Computed values

With HSEsol, we obtain for KAlTe2 (I-42d) an E_f of -0.88 eV per atom.
With r2SCAN, we obtain for monoclinic iron ruthenium antimonide FeRuSb4 (No. 10) a max. atomic moment of 1.68 μ_B, a magnetization of 0.00 T, a magnitude of the spin polarisation P at the Fermi energy of 0.0 % and an E(lowest non-FM order) − E(FM) of -38 meV per magnetic atom.
With HSE06, we obtain for Li2O (Cmcm) a calculated direct band gap of 5.93 eV.
With r2SCAN, we obtain for orthorhombic lithium magnesium fluoride LiMgF3 (No. 44) a magnetization M of 0.00 μB/atom.